DFT results

AgLa₄LiO₈ (space group Cmmm) by r2SCAN → theoretical energy gap 1.14 eV
BiSnTe (space group P3m1) by r²SCAN+rVV10 → theoretical energy gap 0.15 eV